Calculated properties

compound  space group  case  functional  remark  result
alpha-quartz SiO₂  -  lead on the silicon site, spin-polarized, total moment 1 μB at charge state -1 and 0 μB at charge state -2  HISS  one vibration describes it poorly; such values missed their lab check  S (q = -1, from the q = -2 geometry) 100; effective phonon energy ħΩ in charge state -1, along the -1/-2 configuration coordinate 18 meV; S (q = -2, from the q = -1 geometry) 48; effective phonon energy ħΩ in charge state -2, along the -1/-2 configuration coordinate 35 meV; luminescence band width at 0 K for capture of a hole by the defect with charge -2 0.53 eV
4H-SiC  -  boron interstitial, spin magnetic moments of 0 and 1 μB in charge states +3 and +2, respectively, metastable in charge state +2  HISS  one vibration describes it poorly; from an extrapolated curve; such values missed their lab check  S (q = +2, from the q = +3 geometry) 29
monoclinic ZrO₂  P2₁/c  zirconium vacancy, spin-polarized, total moment 0 μB at charge state 0 and 1 μB at charge state -1  DD-r2SCAN  a lower electronic state was found; one vibration describes it poorly; such values missed their lab check  S (q = 0, from the q = -1 geometry) 34; effective phonon energy ħΩ in charge state 0, along the 0/-1 configuration coordinate 70 meV; effective phonon energy ħΩ in charge state -1, along the 0/-1 configuration coordinate 31 meV
β-Si3N4  P63/m  Ge on Si's site next to a vacancy of N, on the N site with 3 Si neighbours at a mean 1.73 Å, net spin 0 μB at charge +3 and 1 μB at charge +2  hybrid DFT (HSE06)  one charge is never the lowest (negative U); one vibration describes it poorly; such values missed their lab check  S (q = +3, from the q = +2 geometry) 82; effective phonon energy ħΩ in charge state +3, along the +3/+2 configuration coordinate 17 meV; S (q = +2, from the q = +3 geometry) 84; effective phonon energy ħΩ in charge state +2, along the +3/+2 configuration coordinate 25 meV; full width at half maximum of the emission band at 0 K for electron capture at charge +3 0.50 eV
monoclinic InGaZnO₄  P2/m  phosphorus on the oxygen site, ordered cations, at the O site with nearest neighbours 3 In + 1 Zn (d_avg = 2.12 Å), spin moment 1 μB in the +4 charge state and 0 μB in the +3 charge state  hybrid DFT (HSE06)  it has rearranged away from the named sites; one charge is never the lowest (negative U); an unsure charge correction; one vibration describes it poorly; such values missed their lab check  S (q = +4, from the q = +3 geometry) 55; effective phonon energy ħΩ in charge state +4, along the +4/+3 configuration coordinate 19 meV; effective phonon energy ħΩ in charge state +3, along the +4/+3 configuration coordinate 20 meV; luminescence band width at 0 K for capture of a hole by the defect with charge +3 0.40 eV
wurtzite GaN  -  fluorine on the nitrogen site, spin-polarized, total moment 0 μB at charge state +2 and 1 μB at charge state +1  DFT (r2SCAN)  one charge is never the lowest (negative U); one vibration describes it poorly; from an extrapolated curve; such values missed their lab check  S (q = +1, from the q = +2 geometry) 30
monoclinic HfO₂  -  iridium on the hafnium site, spin-polarized, total moment 0 μB at charge state -1 and 1 μB at charge state -2  HISS  a lower electronic state was found; one charge is never the lowest (negative U); one vibration describes it poorly; such values missed their lab check  S (q = -1, from the q = -2 geometry) 120; effective phonon energy ħΩ in charge state -1, along the -1/-2 configuration coordinate 27 meV; effective phonon energy ħΩ in charge state -2, along the -1/-2 configuration coordinate 17 meV
2H-AlN  -  nitrogen-on-aluminum antisite defect, spin magnetic moments of 1 and 0 μB in charge states -3 and -4, respectively, metastable in charge state -3  DD-r2SCAN  an unsure charge correction; one vibration describes it poorly; such values missed their lab check  S (q = -3, from the q = -4 geometry) 33; effective phonon energy ħΩ in charge state -3, along the -3/-4 configuration coordinate 47 meV; S (q = -4, from the q = -3 geometry) 22; effective phonon energy ħΩ in charge state -4, along the -3/-4 configuration coordinate 51 meV; luminescence band width at 0 K for capture of a hole by the defect with charge -4 0.45 eV
β-Ga₂O₃  C2/m  carbon interstitial, spin magnetic moments of 0 and 1 μB in charge states 0 and -1, respectively, metastable in charge state 0  DFT (r2SCAN)  a lower electronic state was found; one vibration describes it poorly; from an extrapolated curve; such values missed their lab check  S (q = -1, from the q = 0 geometry) 79
zinc-blende GaP  F-43m  O on P's site, net spin 1 μB at charge 0 and 0 μB at charge -1  DFT (r2SCAN)  one vibration describes it poorly; such values missed their lab check  S (q = 0, from the q = -1 geometry) 67; effective phonon energy ħΩ in charge state 0, along the 0/-1 configuration coordinate 14 meV; S (q = -1, from the q = 0 geometry) 23; effective phonon energy ħΩ in charge state -1, along the 0/-1 configuration coordinate 17 meV; luminescence band width at 0 K for capture of a hole by the defect with charge -1 0.18 eV
diamond cubic Si  Fd-3m  Au on Si's site next to interstitial F, net spin 2 μB at charge 0 and 1 μB at charge -1  hybrid DFT (HSE06)  it has rearranged away from the named sites; the spin is unsure; one vibration describes it poorly; such values missed their lab check  S (q = 0, from the q = -1 geometry) 24; effective phonon energy ħΩ in charge state 0, along the 0/-1 configuration coordinate 10 meV; S (q = -1, from the q = 0 geometry) 20; effective phonon energy ħΩ in charge state -1, along the 0/-1 configuration coordinate 8 meV; full width at half maximum of the emission band at 0 K for electron capture at charge 0 0.06 eV; luminescence band width at 0 K for capture of a hole by the defect with charge -1 0.07 eV
HfZrO4  Pc  vacancy of Zr, net spin 0 μB at charge -2 and 1 μB at charge -3, in a metastable form at charge -3  HISS  a lower electronic state was found; one charge is never the lowest (negative U); one vibration describes it poorly; from an extrapolated curve; such values missed their lab check  S (q = -3, from the q = -2 geometry) 98
cubic MgO  Fm-3m  phosphorus on the oxygen site, spin-polarized, total moment 0 μB at charge state +3 and 1 μB at charge state +2  HISS  it has rearranged away from the named sites; a lower electronic state was found; one charge is never the lowest (negative U); one vibration describes it poorly; such values missed their lab check  S (q = +3, from the q = +2 geometry) 73; effective phonon energy ħΩ in charge state +3, along the +3/+2 configuration coordinate 43 meV; S (q = +2, from the q = +3 geometry) 89; effective phonon energy ħΩ in charge state +2, along the +3/+2 configuration coordinate 32 meV
sapphire (Al₂O₃)  -  iridium on the aluminum site, spin-polarized, total moment 2 μB at charge state -2 and 1 μB at charge state -3  DFT (r2SCAN)  one charge is never the lowest (negative U); the spin is unsure; one vibration describes it poorly; from an extrapolated curve; such values missed their lab check  S (q = -3, from the q = -2 geometry) 92